First-principles data

crystal & theory & remark & log10 of the forward rate coefficient in s⁻¹ at 200 °C & log10 of the forward rate coefficient in s⁻¹ at 300 °C & log10 of the forward rate coefficient in s⁻¹ at 400 °C & log10 kb (s⁻¹ per site, unit coverages) at 300 °C \\
\hline
the reaction CH3C(C)C(CH)O* → CH3C(C)CO* + CH* on Ru(0001) & harmonic transition-state theory on r2SCAN+rVV10//rev-vdW-DF2 & the same calculation in rev-vdW-DF2 missed its lab check on barriers & 8.2 & 9.1 & 9.7 & 2.6 \\
surface reaction cyclo[C(CHCH2)CHCH(O)CHCHCH](ads) → cyclo[C(CCH2)CHCH(O)CHCHCH](ads) + H(ads) on Mo(111) & harmonic transition-state theory on rev-vdW-DF2 & this method missed its lab check on barriers & 6.2 & 7.4 & 8.3 & 7.3 \\